r²SCAN+rVV10 predicts that the VNi3(001)/SiC2N4(100) interface has a shortest interatomic distance across the interface of 1.97 Å and an interface dipole of -1.08 eV.
r²SCAN with HSE06 band edges gives the silicon(110)/TiNi2Ga interface (remark: this method failed its lab check) an n-type Schottky barrier height of 0.38 eV and a p-type Schottky barrier height of 0.74 eV.
r²SCAN+rVV10 with HSE06 band edges gives krypton difluoride (101) on a Ba3As2O8(01-12) substrate a valence band offset of KrF2 with respect to Ba3As2O8 of -1.45 eV and a conduction band offset of KrF2 with respect to Ba3As2O8 of -3.07 eV.
r²SCAN+rVV10 predicts that the Ca3BiN(110)/potassium telluride (110) interface has an interface separation energy of 0.49 J m-2, a shortest interatomic distance across the interface of 2.70 Å and an interface dipole of -0.29 eV.
r²SCAN+rVV10 gives I41/amd Sn(110) on P212121 Ag2SiO3(011) (remark: this method failed a lab check: work of separation) an interface separation energy of 1.68 J m-2.
r²SCAN+rVV10 gives the dicalcium silicide (001)/AsS2(100) interface an interface separation energy of 1.60 J m-2, a shortest interatomic distance across the interface of 2.19 Å and an interface dipole of -1.82 eV.
r²SCAN+rVV10 with HSE06 band edges predicts that a CaTi2O4(001)/RbErO2(0001) Schottky contact (remark: this method failed a lab check: a barrier's change between two metals on one substrate; 4f levels left out) has an n-type Schottky barrier height of 4.40 eV and a p-type Schottky barrier height of 0.69 eV.
r²SCAN with HSE06 band edges gives the Cd2SeTe(001)/ErGa2 interface (remark: this method failed its lab check; 4f levels left out) an n-type Schottky barrier height of -0.09 eV and a p-type Schottky barrier height of 1.18 eV.
HSE predicts that W in place of Ti at the interface of TiN(001) on Si(001) (1.35×10¹⁴ per cm²) (remark: this method puts another site lower; an idealized interface; the same calculation in r2SCAN failed its lab check) has an electron Schottky barrier height of 0.65 eV and a barrier height for hole injection from the contact of 0.50 eV.
r²SCAN+rVV10 with HSE06 band edges predicts that BaCu2O2(001) on a zinc tin arsenide (100) substrate has a valence band offset of BaCu2O2 with respect to ZnSnAs2 of -0.79 eV and a conduction band offset of BaCu2O2 with respect to ZnSnAs2 of 1.15 eV.
r²SCAN+rVV10 predicts that the rock-salt niobium nitride (100)/zinc phosphide (001) interface (remark: this method failed a lab check: work of separation) has an interface separation energy of 0.88 J m-2.
HSE predicts that As in place of Si at the interface of C54-TiSi2(010) on Si(001) (1.35×10¹⁴ per cm²) (remark: the contact is strongly strained; an idealized interface; the same calculation in r2SCAN failed its lab check) has a relative energy when substituting for Si in the bulk-like region of Si (main interface site = 0) of 1.03 eV, a substitutional impurity energy in the third atomic plane of silicon, referenced to the principal interface site of 0.14 eV, a ΔE vs. main interface site (Si site, atomic layer 1 of Si) of 0.15 eV, a ΔE(X_Si, layer 2 of C54-TiSi2), referenced to the main interface site of 0.00 eV and a ΔE(X_Si, bulk C54-TiSi2), referenced to the main interface site of 0.22 eV.